Formula; Symmetry; Theory; Result
AgAu2NpSe6 (silver gold neptunium selenide); C2/m, monoclinic; r2SCAN+rVV10; "density 7.95 g/cm³; energy above competing phases 54 meV/atom; cohesive energy 3.70 eV/atom; states at Fermi level 0.10 per eV per atom"
MoTe (molybdenum telluride); C2/m, monoclinic; r2SCAN+rVV10; calculated band gap 0.00 eV